Task: estimate the DFT (r2SCAN) result for the (123̄0) surface of Gd₃MnAlS₇ in P6₃ (top layer 2 S, then S, from the bulk band edges).
Answer: valence band maximum below the vacuum level 5.98 eV